Relaxed structures from a DFT study of these cases:
- an O vacancy with 2 N in place of 2 O beside it near the interface of monoclinic HfO2(001) on amorphous SiO2
- an O vacancy near the interface of monoclinic HfO2(001) on amorphous SiO2

They can include metastable forms and reference structures, such as a clean host or a free molecule. Learned potentials proposed many of the starting structures, and made any amorphous part.

A periodic cell (Hf50N2O175Si39, charge +3, net moment 1 μB), relaxed in r2SCAN:
266
Lattice="11.4649 0 0 0.1224 11.5557 0 0 0 26.6217" pbc="T T T"
O 10.508 1.814 0.129
O 0.536 4.054 0.062
O 2.909 8.607 0.081
O 7.967 8.82 0.124
O 3.465 11.302 0.097
O 1.183 6.718 0.193
O 6.217 4.129 0.349
O 2.824 2.277 0.523
O 9.661 5.293 0.522
O 0.627 9.296 0.495
O 7.48 0.246 0.646
Hf 5.712 11.385 0.682
O 5.501 7.001 0.757
Hf 3.592 6.76 0.945
Hf 10.041 8.989 0.965
Hf 0.817 2.216 1.213
Hf 7.827 4.463 1.277
Hf 9.165 0.748 1.407
Hf 4.767 3.157 1.365
Hf 2.444 10.073 1.528
Hf 0.172 5.567 1.56
Hf 6.875 7.965 1.673
O 1.23 0.287 1.789
O 3.684 4.88 1.781
O 8.372 2.66 1.87
O 5.921 9.71 1.923
O 10.686 7.337 2.028
O 5.529 1.441 2.386
O 10.187 10.667 2.436
O 0.965 3.763 2.542
O 7.803 6.149 2.494
O 3.345 8.347 2.58
O 8.667 8.647 2.747
O 10.872 1.729 2.763
O 1.731 6.259 2.818
O 3.91 10.951 2.778
O 6.373 4 2.889
O 3.584 2.821 3.23
O 10.353 5.078 3.226
O 8.184 0.516 3.308
O 1.294 9.707 3.28
O 5.93 7.547 3.508
Hf 0.396 11.531 3.646
Hf 7.223 2.263 3.701
Hf 2.688 4.596 3.669
Hf 9.554 6.942 3.708
Hf 4.899 9.328 3.733
Hf 4.047 1.033 4.009
Hf 10.92 3.334 4.138
Hf 1.834 7.912 4.112
Hf 8.746 10.271 4.1
Hf 6.389 5.674 4.18
O 2.008 0.763 4.421
O 4.391 5.35 4.516
O 6.732 9.983 4.499
O 8.925 2.981 4.587
O 11.295 7.515 4.598
O 5.934 1.283 5.074
O 1.361 3.612 5.095
O 10.621 10.512 5.087
O 8.285 5.895 5.156
O 3.717 8.214 5.185
O 11.214 1.438 5.362
O 2.131 6.057 5.425
O 9.018 8.355 5.407
O 4.441 10.694 5.364
O 6.691 3.76 5.497
O 3.673 2.048 5.912
O 1.443 8.951 5.939
O 10.565 4.398 5.96
O 8.361 11.303 5.96
O 6.024 6.607 6.075
Hf 1.67 1.71 6.253
Hf 10.934 8.601 6.336
Hf 6.369 10.929 6.281
Hf 8.577 4.029 6.388
Hf 4.007 6.356 6.351
Hf 9.994 0.381 6.72
Hf 5.39 2.707 6.719
Hf 0.842 5.059 6.742
Hf 3.184 9.633 6.734
Hf 7.777 7.312 6.787
O 2.198 11.407 7.05
O 4.498 4.537 7.174
O 6.815 9.101 7.158
O 9.129 2.242 7.266
O 11.414 6.855 7.291
O 6.344 1.034 7.715
O 1.711 3.36 7.687
O 10.975 10.251 7.7
O 8.652 5.648 7.816
O 4.091 7.937 7.831
O 4.889 10.506 7.947
O 0.19 1.257 7.963
O 2.528 5.92 8.059
O 9.418 8.169 8.068
O 7.154 3.58 8.201
O 4.35 2.397 8.543
O 2.088 9.268 8.541
O 8.919 0.041 8.575
O 11.168 4.687 8.606
O 6.726 6.99 8.751
Hf 3.475 4.234 8.928
Hf 1.184 11.068 8.88
Hf 8.034 1.824 8.971
Hf 5.778 8.79 8.953
Hf 10.281 6.495 9.06
Hf 4.891 0.564 9.247
Hf 0.244 2.898 9.261
Hf 2.617 7.528 9.442
Hf 9.465 9.77 9.381
Hf 7.215 5.202 9.534
O 2.867 0.27 9.593
O 7.463 9.531 9.791
O 5.203 4.801 9.978
O 0.601 7.121 10.013
O 9.779 2.177 10.09
O 2.101 3.239 10.199
O 11.335 10.109 10.3
O 6.727 0.82 10.352
O 0.624 1.055 10.513
O 9.069 5.411 10.453
O 4.5 7.745 10.516
O 2.951 5.616 10.633
O 5.194 10.221 10.572
O 9.768 7.991 10.771
O 7.525 3.285 10.948
O 4.535 1.689 11.034
O 2.196 8.913 11.129
Hf 2.529 1.495 11.2
O 11.375 3.878 11.172
O 9.016 10.89 11.197
Hf 10.398 0.486 11.547
O 6.771 6.133 11.574
Hf 0.206 8.294 11.62
Hf 9.466 3.598 11.741
Hf 4.796 5.843 11.7
Hf 7.086 10.444 11.668
Hf 6.245 2.09 11.95
Hf 3.956 9.302 11.941
Hf 1.602 4.684 12.001
O 3.063 11.224 12.244
Hf 8.441 7.034 12.428
O 7.522 8.761 12.444
O 1.529 6.86 12.489
O 2.664 3.004 12.701
O 5.226 3.839 12.689
N 1.93 0.305 12.84
N 9.607 1.817 12.928
O 11.227 10.686 12.901
O 7.306 0.641 13.064
O 10.535 7.129 13.145
O 5.373 10.534 13.133
O 9.308 4.964 13.183
O 4.011 7.688 13.156
O 3.31 5.368 13.305
O 4.756 1.584 13.601
Si 4.031 3.131 13.591
O 0.446 4.801 13.58
Si 2.68 6.841 13.645
Si 1.029 10.882 13.842
O 1.714 9.39 13.87
Si 10.604 5.646 13.966
Si 8.64 1.004 14.105
Si 4.91 0.057 14.312
O 8.052 6.932 14.373
O 9.515 11.276 14.813
O 3.635 11.133 14.944
O 3.715 3.424 15.095
O 1.983 7.221 15.077
O 1.015 0.021 15.298
O 7.954 1.837 15.34
Si 1.335 8.692 15.366
O 11.221 9.091 15.422
O 5.934 0.258 15.512
O 10.506 5.537 15.557
Si 8.032 7.579 15.845
O 8.64 9.082 15.777
Si 9.903 10.044 15.851
Si 2.514 11.086 16.115
Si 6.701 1.442 16.334
O 6.538 7.703 16.408
O 5.792 2.772 16.53
Si 4.403 3.616 16.549
O 2.174 9.528 16.471
O 4.577 5.203 16.73
O 8.836 6.763 16.999
Si 10.191 5.905 17.11
O 2.883 0.41 17.319
O 10.23 10.599 17.319
O 3.308 3.033 17.562
O 11.442 6.811 17.629
O 4.365 7.771 17.634
O 7.045 0.796 17.765
Si 5.9 8.314 17.76
O 6.202 9.897 17.775
Si 4.018 6.2 17.899
O 2.435 6.023 18.01
O 10.04 4.67 18.167
Si 2.85 1.694 18.326
Si 6.938 11.017 18.701
O 1.33 1.801 18.785
Si 1.095 6.472 18.774
Si 10.023 10.646 18.943
O 4.793 5.711 19.228
O 6.473 7.73 19.166
O 8.42 10.591 19.214
O 10.6 0.436 19.484
O 3.93 1.47 19.466
O 1.378 7.786 19.64
Si 10.646 4.432 19.692
O 0.568 5.268 19.708
O 10.773 9.411 19.683
Si 0.237 1.521 19.948
O 5.917 11.238 19.934
Si 5.984 6.454 20.035
O 10.9 2.902 20.101
O 7.233 5.473 20.265
Si 0.694 8.999 20.437
O 1.76 10.228 20.433
Si 4.763 0.722 20.626
O 9.68 4.989 20.85
O 1.065 1.044 21.277
O 5.743 1.775 21.34
Si 8.213 5.051 21.484
O 5.356 6.84 21.483
O 3.606 0.063 21.578
Si 2.127 11.296 21.613
O 5.154 4.211 21.982
O 0.445 8.572 21.987
O 7.681 3.605 22.057
Si 6.184 2.997 22.283
Si 4.979 5.71 22.578
O 8.207 6.207 22.64
O 1.675 10.62 23.038
O 3.496 5.816 23.147
Si 0.715 9.329 23.394
O 6.029 2.396 23.796
O 5.958 5.839 23.864
Si 7.364 6.593 23.978
O 10.759 9.764 24.009
O 7.107 8.156 24.27
O 10.139 0.669 24.35
O 11.194 2.967 24.43
O 1.741 4.558 24.395
O 8.27 10.414 24.536
O 3.538 1.395 24.583
Si 3.233 5.106 24.582
O 1.346 8.38 24.557
O 10.754 5.502 24.757
Si 9.802 10.746 24.829
Si 4.835 2.377 24.862
O 4.199 3.85 24.955
Si 0.336 4.323 25.065
Si 11.091 1.593 25.218
O 8.165 6.006 25.271
Si 7.279 9.388 25.308
O 1.139 1.082 25.701
O 3.455 6.144 25.748
Si 9.697 6.197 25.755
O 5.946 10.162 25.756
Si 2.78 1.074 25.976
O 10.157 7.702 26.021
Si 1.408 8.193 26.158
O 5.262 1.793 26.346
O 9.982 10.754 26.457

A periodic cell (Hf50N2O175Si39, charge +2), relaxed in r2SCAN:
266
Lattice="11.4649 0 0 0.1224 11.5557 0 0 0 26.6217" pbc="T T T"
O 10.498 1.835 0.124
O 0.53 4.076 0.063
O 2.899 8.628 0.084
O 7.957 8.837 0.129
O 3.459 11.321 0.1
O 1.176 6.736 0.196
O 6.197 4.153 0.344
O 2.812 2.297 0.52
O 9.654 5.31 0.533
O 0.616 9.314 0.497
O 7.472 0.258 0.649
Hf 5.702 11.404 0.69
O 5.487 7.02 0.765
Hf 3.577 6.779 0.957
Hf 10.027 9.012 0.974
Hf 0.804 2.238 1.217
Hf 7.805 4.486 1.278
Hf 9.153 0.775 1.412
Hf 4.755 3.178 1.372
Hf 2.433 10.093 1.539
Hf 0.162 5.59 1.573
Hf 6.859 7.984 1.686
O 1.219 0.31 1.785
O 3.668 4.898 1.78
O 8.349 2.68 1.854
O 5.904 9.729 1.92
O 10.672 7.36 2.026
O 5.513 1.456 2.378
O 10.171 10.689 2.428
O 0.953 3.783 2.543
O 7.79 6.168 2.498
O 3.331 8.366 2.583
O 10.853 1.754 2.75
O 8.652 8.668 2.75
O 1.723 6.281 2.821
O 3.897 10.969 2.785
O 6.352 4.022 2.883
O 3.576 2.845 3.233
O 10.355 5.114 3.238
O 8.18 0.547 3.317
O 1.282 9.731 3.28
O 5.919 7.569 3.516
Hf 0.256 0.003 3.647
Hf 7.205 2.291 3.71
Hf 2.677 4.619 3.682
Hf 9.54 6.969 3.721
Hf 4.884 9.351 3.748
Hf 4.033 1.056 4.02
Hf 10.903 3.358 4.144
Hf 1.823 7.937 4.126
Hf 8.722 10.293 4.108
Hf 6.374 5.693 4.196
O 1.992 0.788 4.415
O 4.377 5.374 4.519
O 6.71 10.009 4.496
O 8.902 3.043 4.551
O 11.282 7.547 4.594
O 5.921 1.306 5.069
O 1.35 3.641 5.092
O 10.603 10.542 5.078
O 8.273 5.922 5.16
O 3.705 8.239 5.189
O 11.191 1.465 5.33
O 2.122 6.089 5.428
O 9.003 8.378 5.412
O 4.427 10.717 5.373
O 6.667 3.783 5.491
O 3.658 2.069 5.912
O 1.428 8.983 5.939
O 10.553 4.395 5.979
O 8.338 11.288 5.968
O 6.013 6.617 6.088
Hf 1.647 1.748 6.248
Hf 10.916 8.629 6.344
Hf 6.347 10.943 6.304
Hf 8.551 4.053 6.394
Hf 3.994 6.371 6.377
Hf 9.968 0.415 6.707
Hf 5.372 2.725 6.735
Hf 0.826 5.101 6.758
Hf 7.765 7.334 6.812
Hf 3.174 9.65 6.75
O 2.2 11.441 7.046
O 9.02 2.221 7.167
O 4.472 4.548 7.179
O 6.789 9.115 7.165
O 11.396 6.896 7.279
O 6.296 1.038 7.707
O 1.709 3.395 7.682
O 10.96 10.279 7.694
O 8.643 5.661 7.824
O 4.081 7.96 7.829
O 0.173 1.309 7.893
O 4.862 10.513 7.969
O 2.519 5.946 8.065
O 9.404 8.2 8.083
O 7.124 3.603 8.201
O 2.071 9.3 8.546
O 8.933 0.084 8.579
O 4.327 2.408 8.555
O 11.201 4.766 8.611
O 6.726 7.013 8.767
Hf 1.156 11.116 8.843
Hf 8.017 1.853 8.969
Hf 3.445 4.243 8.953
Hf 5.756 8.805 8.983
Hf 10.274 6.53 9.093
Hf 0.23 2.943 9.247
Hf 4.853 0.58 9.274
Hf 9.466 9.814 9.392
Hf 2.584 7.558 9.464
O 2.816 0.251 9.63
Hf 7.211 5.22 9.556
O 7.469 9.569 9.789
O 9.719 2.483 9.859
O 5.187 4.826 9.965
O 0.592 7.14 10.016
O 2.104 3.217 10.229
O 6.707 0.83 10.335
O 11.364 10.126 10.295
O 0.491 1.134 10.41
O 9.044 5.492 10.487
O 4.472 7.766 10.499
O 2.922 5.621 10.64
O 5.199 10.224 10.594
O 9.78 8.022 10.794
O 7.516 3.274 11
O 4.481 1.643 11.063
O 11.379 3.904 11.173
O 2.169 8.903 11.169
O 9.089 10.925 11.208
Hf 2.437 1.411 11.261
O 6.744 6.145 11.57
Hf 10.686 0.173 11.705
Hf 9.5 3.465 11.73
Hf 4.771 5.872 11.691
Hf 0.192 8.26 11.701
Hf 7.136 10.449 11.677
Hf 6.207 2.074 11.947
Hf 1.608 4.639 12.015
Hf 3.92 9.373 11.966
Hf 8.453 6.99 12.393
O 7.582 8.757 12.431
O 3.083 11.272 12.393
O 1.514 6.827 12.535
N 1.542 0.098 12.577
O 2.635 2.938 12.747
O 5.196 3.833 12.651
N 9.767 1.68 12.882
O 7.365 0.657 13.032
O 11.161 10.158 13.003
O 10.517 7.029 13.145
O 4.017 7.664 13.113
O 5.406 10.547 13.142
O 9.302 4.857 13.165
O 3.322 5.341 13.3
O 4.794 1.604 13.632
Si 4.026 3.13 13.582
O 0.454 4.731 13.602
Si 2.703 6.818 13.65
Si 1.04 10.682 13.797
O 1.882 9.287 13.939
Si 10.584 5.543 13.956
Si 8.723 0.954 14.056
Si 4.91 0.065 14.313
O 8.043 6.866 14.352
O 9.577 11.215 14.786
O 3.667 11.161 15.014
O 3.757 3.452 15.093
O 2.069 7.138 15.131
O 1.114 11.423 15.247
O 8.048 1.794 15.304
Si 1.431 8.611 15.426
O 5.984 0.253 15.482
O 11.307 8.978 15.463
O 10.479 5.438 15.554
O 8.716 9.011 15.726
Si 8.061 7.53 15.813
Si 9.982 9.97 15.811
Si 2.488 11.049 16.11
Si 6.771 1.431 16.281
O 6.578 7.709 16.401
O 5.878 2.778 16.473
Si 4.48 3.608 16.527
O 2.237 9.483 16.527
O 4.644 5.193 16.753
O 8.846 6.714 16.988
Si 10.19 5.839 17.1
O 2.727 0.418 17.328
O 10.276 10.54 17.283
O 3.405 3.006 17.55
O 11.46 6.728 17.614
O 4.403 7.757 17.634
O 7.09 0.798 17.733
Si 5.938 8.312 17.751
O 6.237 9.896 17.775
Si 4.054 6.187 17.905
O 2.469 6 18.023
O 10.027 4.626 18.187
Si 2.854 1.705 18.309
Si 6.987 11.027 18.677
O 1.369 1.957 18.829
Si 1.107 6.415 18.769
Si 10.075 10.634 18.899
O 6.503 7.732 19.165
O 8.474 10.608 19.186
O 4.812 5.717 19.251
O 10.688 0.424 19.396
O 3.94 1.394 19.426
O 1.36 7.731 19.645
Si 10.642 4.398 19.708
O 0.583 5.205 19.702
O 10.799 9.406 19.678
Si 0.268 1.532 19.937
O 5.988 11.253 19.931
Si 6.006 6.467 20.043
O 10.862 2.866 20.148
O 7.252 5.486 20.279
Si 0.71 8.968 20.433
O 1.802 10.175 20.427
Si 4.789 0.705 20.604
O 9.693 4.987 20.87
O 1.095 1.006 21.247
O 5.724 1.8 21.32
Si 8.223 5.055 21.5
O 5.377 6.861 21.491
O 3.64 0.031 21.562
Si 2.16 11.262 21.592
O 5.152 4.232 21.979
O 0.448 8.562 21.988
O 7.674 3.61 22.063
Si 6.171 3.009 22.276
Si 4.982 5.73 22.58
O 8.215 6.209 22.659
O 1.699 10.604 23.023
O 3.498 5.846 23.146
Si 0.72 9.332 23.39
O 6.009 2.402 23.785
O 5.959 5.849 23.869
Si 7.362 6.605 23.991
O 10.766 9.792 23.992
O 10.131 0.689 24.346
O 7.103 8.168 24.277
O 11.201 2.984 24.428
O 1.728 4.602 24.389
O 8.273 10.418 24.53
O 3.523 1.411 24.584
Si 3.225 5.135 24.581
O 1.337 8.388 24.562
O 10.736 5.514 24.762
Si 9.804 10.761 24.825
Si 4.819 2.394 24.86
O 4.184 3.868 24.934
Si 0.329 4.345 25.069
Si 11.086 1.61 25.217
O 8.154 6.019 25.289
Si 7.276 9.405 25.314
O 1.13 1.09 25.697
O 3.453 6.165 25.751
Si 9.689 6.214 25.768
O 5.943 10.185 25.752
Si 2.769 1.09 25.981
O 10.146 7.723 26.02
Si 1.398 8.212 26.166
O 5.252 1.815 26.342
O 9.979 10.77 26.45

A periodic cell (Hf50N2O175Si39, charge +3, net moment 1 μB), relaxed in r2SCAN:
266
Lattice="11.4649 0 0 0.1224 11.5557 0 0 0 26.6217" pbc="T T T"
O 0.565 4.061 0.027
O 10.523 1.793 0.112
O 2.857 8.505 0.107
O 8.047 8.781 0.089
O 3.471 11.275 0.067
O 6.241 4.127 0.351
O 0.628 9.323 0.446
O 2.832 2.257 0.548
O 9.684 5.255 0.5
O 5.542 7.031 0.617
O 7.482 0.215 0.655
Hf 5.711 11.372 0.726
Hf 10.055 9.028 1.003
Hf 3.699 6.794 1.082
Hf 0.825 2.201 1.204
Hf 7.844 4.441 1.283
Hf 9.164 0.75 1.4
Hf 4.803 3.151 1.411
Hf 2.445 10.071 1.523
Hf 0.146 5.533 1.568
Hf 6.9 7.942 1.654
O 1.244 0.279 1.778
O 3.804 4.908 1.85
O 8.377 2.635 1.85
O 5.966 9.686 1.929
O 10.685 7.328 1.993
O 5.541 1.424 2.407
O 10.192 10.651 2.399
O 0.972 3.763 2.524
O 7.81 6.142 2.47
O 3.37 8.354 2.566
O 10.883 1.717 2.743
O 1.773 6.28 2.681
O 8.667 8.636 2.73
O 3.942 10.938 2.749
O 6.387 3.976 2.883
O 3.581 2.815 3.237
O 10.369 5.075 3.195
O 1.297 9.697 3.242
O 8.204 0.51 3.308
O 5.875 7.491 3.424
Hf 0.402 11.533 3.648
Hf 7.225 2.248 3.728
Hf 2.693 4.594 3.67
Hf 9.55 6.941 3.708
Hf 4.916 9.323 3.746
Hf 4.051 1.024 4.032
Hf 10.923 3.316 4.148
Hf 1.833 7.912 4.113
Hf 8.726 10.261 4.108
Hf 6.379 5.649 4.189
O 2.014 0.732 4.422
O 8.926 3.011 4.538
O 4.388 5.311 4.538
O 6.725 9.944 4.504
O 11.3 7.518 4.552
O 10.609 10.52 5.043
O 5.937 1.271 5.074
O 1.37 3.608 5.087
O 8.278 5.897 5.125
O 3.714 8.211 5.163
O 11.214 1.439 5.323
O 2.121 6.06 5.37
O 9.019 8.345 5.379
O 4.443 10.692 5.356
O 6.681 3.747 5.479
O 3.673 2.043 5.909
O 1.434 8.973 5.896
O 8.341 11.258 5.946
O 10.563 4.37 5.953
O 6.013 6.605 6.049
Hf 1.667 1.716 6.261
Hf 10.922 8.606 6.325
Hf 6.349 10.92 6.317
Hf 8.56 4.024 6.388
Hf 3.995 6.333 6.371
Hf 9.967 0.394 6.696
Hf 3.179 9.624 6.742
Hf 5.385 2.702 6.754
Hf 0.838 5.059 6.754
Hf 7.766 7.311 6.794
O 2.249 11.438 7.075
O 9.012 2.196 7.151
O 4.489 4.526 7.2
O 11.388 6.851 7.226
O 6.79 9.09 7.154
O 10.957 10.261 7.639
O 6.284 1.009 7.709
O 1.727 3.353 7.695
O 8.633 5.634 7.79
O 4.077 7.934 7.799
O 0.179 1.278 7.897
O 2.518 5.912 8.032
O 9.412 8.177 8.03
O 4.854 10.489 7.964
O 7.106 3.572 8.168
O 8.901 0.053 8.536
O 2.063 9.268 8.505
O 4.314 2.377 8.573
O 11.214 4.708 8.592
O 6.709 6.979 8.726
Hf 1.156 11.087 8.852
Hf 8.002 1.82 8.962
Hf 3.424 4.209 8.965
Hf 5.73 8.769 8.969
Hf 10.291 6.509 9.056
Hf 4.802 0.55 9.305
Hf 0.244 2.891 9.273
Hf 9.441 9.789 9.351
Hf 7.175 5.19 9.52
Hf 2.555 7.54 9.453
O 2.807 0.159 9.763
O 9.729 2.47 9.812
O 7.445 9.517 9.767
O 0.596 7.115 9.915
O 5.169 4.805 9.97
O 11.312 10.102 10.191
O 6.662 0.814 10.325
O 2.114 3.141 10.27
O 0.517 0.979 10.429
O 9.046 5.394 10.426
O 4.469 7.722 10.48
O 2.899 5.585 10.632
O 5.179 10.194 10.571
O 9.739 7.942 10.715
O 7.476 3.246 10.903
O 4.429 1.586 11.13
O 2.17 8.918 11.128
O 11.4 3.892 11.183
O 9.016 10.964 11.154
Hf 2.363 1.387 11.374
O 6.749 6.123 11.543
Hf 9.459 3.611 11.576
Hf 7.134 10.432 11.621
Hf 4.755 5.918 11.662
Hf 0.131 8.243 11.691
Hf 10.814 11.521 11.785
Hf 6.182 2.082 11.93
Hf 3.87 9.458 11.952
Hf 1.636 4.642 12.076
Hf 8.417 7.005 12.427
O 7.599 8.764 12.425
O 1.496 6.862 12.525
O 3.064 11.296 12.609
O 5.22 3.795 12.684
O 11.159 9.864 12.714
N 9.621 1.747 12.817
O 2.693 2.96 12.806
N 0.81 0.842 12.951
O 7.416 0.787 13.041
O 10.467 6.989 13.125
O 3.995 7.801 13.102
O 5.563 10.606 13.082
O 9.287 4.818 13.162
O 3.341 5.464 13.297
Si 4.09 3.074 13.644
O 0.453 4.742 13.623
Si 2.691 6.938 13.632
O 4.813 1.544 13.749
Si 1.914 11.321 13.817
Si 10.557 5.528 13.951
O 1.902 9.697 14.008
Si 8.708 1.036 14.121
Si 5.179 0.002 14.368
O 7.992 6.884 14.369
O 9.664 11.298 14.673
O 3.834 3.558 15.109
O 2.045 7.424 15.051
O 4.194 10.765 15.228
O 1.908 0.409 15.3
O 6.315 0.293 15.449
O 8.207 1.91 15.407
Si 1.438 8.914 15.386
O 10.427 5.443 15.542
O 11.319 9.169 15.492
O 8.706 9.104 15.578
Si 8.063 7.626 15.796
Si 9.966 10.063 15.757
Si 6.902 1.52 16.343
Si 3.001 11.062 16.29
O 5.943 2.821 16.462
O 6.61 7.804 16.451
Si 4.549 3.661 16.552
O 2.225 9.666 16.599
O 4.726 5.234 16.827
O 8.907 6.874 16.968
Si 10.202 5.93 17.069
O 10.116 10.666 17.242
O 3.383 0.337 17.541
O 3.479 3.008 17.549
O 11.501 6.789 17.539
O 4.423 7.812 17.659
O 7.124 0.89 17.806
Si 5.952 8.379 17.804
O 6.244 9.968 17.827
Si 4.076 6.241 17.937
O 2.491 6.032 17.989
O 10.012 4.734 18.164
Si 3.036 1.706 18.372
O 1.455 1.702 18.635
Si 1.131 6.5 18.708
Si 6.976 11.108 18.729
Si 10.032 10.701 18.872
O 6.479 7.798 19.237
O 4.776 5.797 19.324
O 8.45 10.669 19.26
O 10.663 0.477 19.373
O 1.406 7.832 19.556
O 10.806 9.46 19.584
O 3.948 1.712 19.678
Si 10.672 4.468 19.651
O 0.567 5.346 19.687
Si 0.334 1.539 19.803
O 11.03 2.936 19.948
O 5.931 11.375 19.932
Si 5.983 6.525 20.111
O 7.237 5.539 20.313
Si 0.718 9.043 20.348
O 1.795 10.26 20.377
Si 4.789 0.805 20.71
O 9.692 4.921 20.851
O 1.13 1.101 21.165
O 5.773 1.778 21.524
Si 8.238 5.081 21.497
Si 2.142 11.34 21.55
O 3.629 0.055 21.59
O 5.365 6.872 21.583
O 0.45 8.62 21.904
O 7.657 3.674 22.109
O 5.087 4.241 22.085
Si 6.175 3.066 22.383
Si 4.985 5.749 22.684
O 8.279 6.245 22.653
O 1.613 10.706 22.97
Si 0.699 9.387 23.307
O 3.56 5.952 23.381
O 6.064 2.533 23.924
O 6.038 5.814 23.913
Si 7.413 6.62 23.975
O 10.726 9.727 23.958
O 10.168 0.638 24.322
O 1.73 4.503 24.304
O 7.117 8.177 24.251
O 11.202 2.921 24.407
O 1.405 8.494 24.478
O 8.256 10.435 24.527
O 3.567 1.467 24.611
Si 3.158 5.109 24.701
O 10.717 5.425 24.686
Si 9.8 10.729 24.797
Si 4.849 2.449 24.952
Si 0.335 4.283 25.021
O 4.184 3.919 25.119
Si 11.111 1.555 25.205
O 8.194 6.067 25.293
Si 7.294 9.39 25.307
O 1.162 1.066 25.695
Si 9.735 6.14 25.733
O 5.96 10.125 25.805
Si 2.8 1.075 25.982
O 3.052 6.042 25.998
O 10.237 7.665 25.994
Si 1.382 8.248 26.064
O 5.27 1.794 26.404
O 9.986 10.733 26.423
O 0.829 6.753 26.515
